According to hybrid DFT (HSE06), TiGe$_{2}$O$_{6}$ (P4$_{2}$/mnm) has a computed least direct gap of 3.31 eV, a density of 5.54 g/cm³ and an energy above competing phases of 39 meV/atom.
At the r2SCAN+rVV10 level, Zr3SiO8 (I-42m) shows a shear modulus of 46 GPa and a Young's modulus of 129 GPa.
At the hybrid DFT (HSE06) level, Cu$_{2}$In$_{2}$SeS$_{3}$ (C2) shows a formation energy of -0.62 eV per atom.
At the DFT (r2SCAN) level, LiY4Al3 (Im-3m) shows a mean ε2 of the transitions between bands from 800 to 2500 nm of 14.3, a mean absorption of a small sphere in water from 700 to 1350 nm of 3.9 μm² per μm³ and a mean absorption of a small sphere in water from 400 to 700 nm of 15.1 μm² per μm³.
At the r2SCANh level, Zr$_{3}$GeO$_{8}$ (I$\bar{4}$2m) shows an electronic permittivity of 4.55, a lowest optical vibration at Γ of 134 cm⁻¹ and a highest vibration at Γ, with the longitudinal shift of 814 cm⁻¹.
According to DFT (r2SCAN), cubic hafnium vanadate (Pa$\bar{3}$) has a bulk modulus of 79 GPa.
At the r2SCAN+rVV10 level, Li$_{2}$SrGeTe$_{4}$ (I$\bar{4}$2m) shows a shear modulus of 15 GPa and a Young's modulus of 38 GPa.
According to a thermal average over PBEsol's bands (fitted to HSE06's), K$_{3}$DySb$_{2}$O$_{6}$ (P$\bar{3}$m1) has an electrons' conductivity mass on HSE06's bands of 0.768 mₑ.